Calculated properties

Compound, Space group, Method, Result
rhombohedral GaSmTe2, No. 166, r2SCAN+rVV10, D_calc 6.26 g/cc; energy relative to competing phases 106 meV per atom
orthorhombic AlCdCuTe3, No. 20, r2SCAN+rVV10, D_calc 5.51 g/cc; energy relative to competing phases 13 meV per atom; cohesion energy 3.20 eV per atom